With HSE06 with independent particles, we obtain for gallium orthovanadate [Cmcm] (wavelength: 168) an absorption coefficient at 168 nm on HSE06's bands of 79.72 per μm, an electronic permittivity by independent particles on HSE06's bands of 4.04 and a Abbe number on HSE06's bands of 29.8.